DFT results

PET-OMat-S (machine-learned potential) run on Pt3CuAl4 (space group #146) finished: volume = 14.6 Å3/atom
MACE-MPA-0 (machine-learned potential) run on Ti5Mo2C3N4 (space group Cm), +1.5% biaxial strain in the (001) plane finished: volume = 10.1 Å3/atom
DFT (PBEsol) run on Zn3Al2Ge3N8 (space group Cmm2), +2.25% biaxial strain in the (001) plane finished: volume = 11.4 Å3/atom
PBE+D3(BJ) run on WReS2Te2 (space group #6) finished: volume = 20.9 Å3/atom